Calculated properties

Lu₂TiNbGe₂ (space group P4̄m2); hybrid DFT (HSE06); formation energy -0.77 eV per atom
Sr2F2ClBr (space group P4mm); DFT (PBEsol); formation energy -3.25 eV per atom